{"compound": "Br2 Ca3 O4 Te1", "space_group": "Amm2, orthorhombic", "method": "r2SCAN shifted to the HSE06 gap", "long-wavelength limit of the optical refractive index n∞": 1.89, "optical dielectric constant": 3.56, "RI at 589 nm": 1.92, "Δn (long-wavelength limit)": 0.109, "birefringence (λ = 589 nm)": 0.117, "Abbe coefficient": 34}
{"compound": "Pb2 Y1", "space_group": "Cmcm, orthorhombic", "method": "r²SCAN", "mean atoms-in-molecules (AIM) charge on Y [e]": 1.54, "mean atoms-in-molecules (AIM) charge on Pb [e]": -0.77}
{"compound": "ScTeBr", "space_group": "Pmmn", "method": "r2SCAN+rVV10", "computed minimum direct band gap [eV]": 0.88, "computed energy gap including spin-orbit interaction [eV]": 0.72}
{"compound": "C₁₄H₂₆N₂O₁₂Zn", "space_group": "P1̄, triclinic", "method": "r²SCAN", "r2SCAN band gap without spin-orbit coupling [eV]": 2.89}
{"compound": "B2 Ru3 U1", "space_group": "P6/mmm, hexagonal", "method": "r²SCAN", "free-carrier plasma frequency [eV]": 3.32, "root-mean-square Fermi velocity [×10⁵ m/s]": 3.11, "ρλ [×10⁻¹⁶ Ω m²]": 16.6, "ωp,min [eV]": 2.94, "maximum Drude plasma frequency [eV]": 3.97, "resistivity–mean free path product along the best axis [×10⁻¹⁶ Ω m²]": 12.4}
{"compound": "HfVCr4", "space_group": "F-43m", "method": "r²SCAN", "free-carrier plasma frequency [eV]": 4.44, "root-mean-square Fermi velocity [×10⁵ m/s]": 4.22, "ρλ [×10⁻¹⁶ Ω m²]": 10.9}
{"compound": "Cl6 Cr1 Cs1 In2", "space_group": "Pmn2₁, orthorhombic", "method": "r2SCAN+U+rVV10", "occupied Cr 3d band center relative to the valence band maximum [eV]": -3.47, "per-atom electron population of the occupied Cl(3p) states": 5.5, "occupied Cl 3p band center relative to the valence band maximum [eV]": -3.36}
{"compound": "Au1 Ho1 Sn1", "space_group": "P6₃mc, hexagonal", "method": "r²SCAN", "ρ × λ (worst axis) [×10⁻¹⁶ Ω m²]": 174}
{"compound": "C1 Hf4 O1", "space_group": "I4₁md, tetragonal", "method": "r²SCAN", "real part of the dielectric function at 633 nm": 2.8, "Im(ε) at 633 nm": 14}
{"compound": "ZrHSeI", "space_group": "R3m", "method": "r2SCAN+rVV10 shifted to the HSE06 gap", "ordinary refractive index at 589 nm": 3.26, "n (E ∥ c, λ = 589 nm)": 3.02}
{"compound": "Cu2 La1 Sc1", "space_group": "P4/mmm, tetragonal", "method": "r²SCAN", "ε″ (interband, 0.5 eV)": 69, "ε″ (interband, 0.75 eV)": 55, "ε″ (interband, 1 eV)": 31, "ε″ (interband, 1.25 eV)": 16, "ε″ (interband, 1.5 eV)": 13, "ε″ (interband, 2 eV)": 13}
{"compound": "Ag1 F11 Nb2", "space_group": "Ibam, orthorhombic", "method": "r²SCAN", "energy above the ground-state hull [meV atom⁻¹]": 29, "cohesive energy [eV per atom]": 4.85, "volumetric mass density [g/cc]": 3.93}
{"compound": "C₇H₇N₃OS", "space_group": "P1̄, triclinic", "method": "r2SCAN+rVV10", "energy above the ground-state hull [meV atom⁻¹]": 211, "cohesive energy [eV per atom]": 4.89, "volumetric mass density [g/cc]": 1.58}
{"compound": "Ag1 Ca1 Cu2 F8", "space_group": "I4̄, tetragonal", "method": "r2SCAN+U", "opposite-spin valence band edge below the VBM [eV]": 0.10, "spin splitting between the conduction band edges [eV]": 1.78}
{"compound": "Ag1 Bi1 Co1 F6", "space_group": "P3̄1c, trigonal", "method": "r2SCAN+U shifted to the HSE06 gap", "optical absorption edge at 1 μm⁻¹ (direct transitions only) [eV]": 4.61, "computed energy difference ΔE (absorption onset minus band gap) [eV]": 0.54, "optical absorption edge at 10 μm⁻¹ (direct transitions only) [eV]": 4.82, "589 nm absorption coefficient due to k-conserving transitions [per μm]": 0.00, "ideal solar cell efficiency η (thickness L = 0.5 μm, direct absorption) [%]": 0.0}
{"compound": "B12 Br12 Cs2", "space_group": "R3̄, rhombohedral", "method": "r2SCAN+rVV10", "electron density-of-states effective mass [m_e]": 0.59, "effective density of states in the conduction band at 300 K [cm⁻³]": 1.1e+19, "energy of the next conduction band above the lowest one [eV]": 2.19, "effective hole mass [m_e]": 2.2, "valence-band density-of-states effective mass [m_e]": 2.2, "hole effective density of states (Nv) at 300 K [cm⁻³]": 8.3e+19}
{"compound": "Ag1 Ba5 Si2", "space_group": "I4/mcm, tetragonal", "method": "r²SCAN", "magnetization [T]": 0.017, "P(EF) [%]": -22}
{"compound": "Ru1 S8 Ta3", "space_group": "Imm2, orthorhombic", "method": "r2SCAN+rVV10", "volume per atom [Å³/atom]": 19}
{"compound": "Cs1 Mn1 Na1 Se3", "space_group": "P2₁/m, monoclinic", "method": "HSE06", "computed band gap Eg [eV]": 0.0}
{"compound": "BaLaPuO6", "space_group": "P-31c", "method": "HSE06", "computed minimum direct band gap [eV]": 3.26}
{"compound": "Ba2AcPaAs4", "space_group": "P2/m", "method": "r2SCAN+rVV10 shifted to the HSE06 gap", "computed energy difference ΔE (absorption onset minus band gap) [eV]": 0.35, "optical absorption edge at 10 μm⁻¹ (direct transitions only) [eV]": 1.27, "589 nm absorption coefficient due to k-conserving transitions [per μm]": 31, "ideal solar cell efficiency η (thickness L = 0.5 μm, direct absorption) [%]": 11.9}
{"compound": "Pd1 Si3 Y2", "space_group": "Fmmm, orthorhombic", "method": "r²SCAN", "avg. Bader vol. (Y) [Å3]": 15.5, "avg. Bader vol. (Pd) [Å3]": 23.8, "avg. Bader vol. (Si) [Å3]": 20.6}
{"compound": "As2 Ni1 O7 Zn1", "space_group": "P2₁/c, monoclinic", "method": "r2SCAN+U shifted to the HSE06 gap", "long-wavelength limit of the optical refractive index n∞": 1.82, "optical dielectric constant": 3.32, "RI at 589 nm": 1.85, "Δn (long-wavelength limit)": 0.058, "birefringence (λ = 589 nm)": 0.061, "Abbe coefficient": 40}
{"compound": "Al2 La4 Mg1", "space_group": "R3̄m, rhombohedral", "method": "r²SCAN", "width of the hyperbolic region [eV]": 0.00, "average interband contribution to Im(ε) in the 800–2500 nm range": 36}
{"compound": "FePd6Sb", "space_group": "P4/mmm", "method": "r²SCAN", "bulk modulus [GPa]": 174}
{"compound": "F6 Ni1 Pd1", "space_group": "Fm3̄m, cubic", "method": "r2SCAN+U shifted to the HSE06 gap", "long-wavelength limit of the optical refractive index n∞": 1.80, "optical dielectric constant": 3.24, "RI at 589 nm": 1.89, "Abbe coefficient": 12, "optical absorption edge at 1 μm⁻¹ (direct transitions only) [eV]": 3.19, "computed energy difference ΔE (absorption onset minus band gap) [eV]": 0.28}
{"compound": "C2 N2 Ta1 Zr3", "space_group": "R3̄m, rhombohedral", "method": "r²SCAN", "11 component of the elastic stiffness tensor in Voigt notation [GPa]": 506, "12 component of the elastic stiffness tensor in Voigt notation [GPa]": 136, "13 component of the elastic stiffness tensor in Voigt notation [GPa]": 168, "33 component of the elastic stiffness tensor in Voigt notation [GPa]": 484, "44 component of the elastic stiffness tensor in Voigt notation [GPa]": 203, "14 component of the elastic stiffness tensor in Voigt notation [GPa]": -32.3}
{"compound": "BaAuGe", "space_group": "P63/mmc", "method": "r²SCAN", "per-atom electron population of the occupied Ge(4p) states": 3.6, "barycentre of the filled part of the Ge 4p band referenced to the Fermi energy [eV]": -1.91}
{"compound": "Cl8 K2 Mn3", "space_group": "R3̄m, rhombohedral", "method": "HSE06", "computed minimum direct band gap [eV]": 4.99}
{"compound": "CsCl-type calcia", "method": "GW (G0W0 from r2SCAN)", "computed minimum direct band gap [eV]": 5.82, "Z_VBM": 0.77, "quasi-particle pole strength at the conduction band bottom": 0.83, "experimental value": "CaO (phase not stated): smallest direct gap 6.88 eV (2 K, at X)"}
{"compound": "C₄H₁₄Br₂N₂O", "space_group": "C2/c, monoclinic", "method": "r2SCAN+rVV10", "avg. Bader vol. (C) [Å3]": 8.0, "avg. Bader vol. (H) [Å3]": 4.4, "avg. Bader vol. (O) [Å3]": 20.1, "avg. Bader vol. (N) [Å3]": 9.8, "avg. Bader vol. (Br) [Å3]": 39.8}
{"compound": "NbMoO4", "space_group": "Cmmm", "method": "r2SCAN+U", "electron density-of-states effective mass [m_e]": 1.1, "effective density of states in the conduction band at 300 K [cm⁻³]": 2.8e+19, "energy separation to the next conduction band of the same spin [eV]": 0.72, "effective hole mass [m_e]": 2.0, "valence-band density-of-states effective mass [m_e]": 3.5, "hole effective density of states (Nv) at 300 K [cm⁻³]": 1.6e+20}